PbSbO2I (No. 107) / ensemble Monte Carlo (on r2SCAN's valleys corrected by HSE06) / maximum electron drift velocity 0.973 10⁷ cm/s / E-field to attain 90% of max. electron velocity 300 kV/cm / Monte Carlo electron mobility along the field 46 cm²/Vs / average electron energy at 100 kV/cm 0.046 eV / average electron velocity over the first 50 nm at 100 kV/cm 0.38 10⁷ cm/s / electron drift velocity at 100 kV/cm 0.39 10⁷ cm/s
HfSnO4 (Pmma), bands: hse06, direction: fastest, kelvin: 300, field: 300, length: 50, deformation: 0.5 / ensemble Monte Carlo (on r2SCAN's valleys corrected by HSE06, with an input set by hand) (remark: with an input chosen by hand) / maximum electron drift velocity 2.30 10⁷ cm/s / E-field to attain 90% of max. electron velocity 400 kV/cm / electric field at peak electron drift velocity 520 kV/cm / electron velocity roll-off from the peak field E_p to 2E_p 37 % / electron drift velocity at 300 kV/cm 1.75 10⁷ cm/s / average electron energy at 300 kV/cm 0.098 eV
Ag2MgGeS4 (No. 82), bands: hse06, direction: fastest, kelvin: 300, field: 100, length: 50, mass: 0.24, screening: 0.07 / ensemble Monte Carlo (on r2SCAN's valleys corrected by HSE06, with an input set by hand) (remark: with an input chosen by hand) / maximum electron drift velocity 1.49 10⁷ cm/s / E-field to attain 90% of max. electron velocity 75 kV/cm / electric field at peak electron drift velocity 100 kV/cm / electron velocity roll-off from the peak field E_p to 2E_p 27 % / electron drift velocity at 100 kV/cm 1.49 10⁷ cm/s / average electron energy at 100 kV/cm 0.220 eV
wurtzite-stannite Cu2ZnSiS4, bands: hse06, direction: fastest, kelvin: 300, field: 100, length: 50, height: 0.1 / ensemble Monte Carlo (on r2SCAN's valleys corrected by HSE06, with an input set by hand) (remark: with an input chosen by hand) / maximum electron drift velocity 1.14 10⁷ cm/s / E-field to attain 90% of max. electron velocity 60 kV/cm / electron velocity roll-off from the peak field E_p to 2E_p 9 % / electron drift velocity at 100 kV/cm 1.11 10⁷ cm/s / average electron energy at 100 kV/cm 0.181 eV / average electron velocity over the first 50 nm at 100 kV/cm 1.30 10⁷ cm/s
AgZn2BO4 (No. 121) / ensemble Monte Carlo (on r2SCAN's valleys corrected by HSE06) (remark: still rising where the simulation ends) / maximum electron drift velocity 2.55 10⁷ cm/s
chalcopyrite MgGeAs2, bands: hse06, direction: fastest, kelvin: 300, field: 100, length: 50, deformation: 0.5 / ensemble Monte Carlo (on r2SCAN's valleys corrected by HSE06, with an input set by hand) (remark: with an input chosen by hand) / maximum electron drift velocity 1.50 10⁷ cm/s / E-field to attain 90% of max. electron velocity 4.8 kV/cm / electric field at peak electron drift velocity 6.6 kV/cm / electron velocity roll-off from the peak field E_p to 2E_p 42 % / electron drift velocity at 100 kV/cm 0.53 10⁷ cm/s / average electron energy at 100 kV/cm 0.441 eV
iridarsenite (IrAs2) (P21/c) / ensemble Monte Carlo (on r2SCAN's valleys corrected by HSE06) (remark: still rising where the simulation ends) / maximum electron drift velocity 0.32 10⁷ cm/s